First-principles data

crystal & space group & method & remark & result \\
\hline
double perovskite Ba2CdWO6 & Fm-3m & PBEsol+SOC & - & calculated smallest valence-to-conduction band gap at the same k-point 3.131 eV \\
Co2Ni2AlSn & Pmc21 & PET-OMat-S (machine-learned potential) & without LO-TO splitting & ω_max(Γ) 326 cm-1 \\
triclinic ZrSeTe & P1 & r²SCAN+D3(BJ) & - & average volume per atom 28 Å^3/atom \\
cubic MgHfCu4 & F-43m & r2SCAN & - & DOS within ~0.2 eV of E_F 0.320 states/eV per atom \\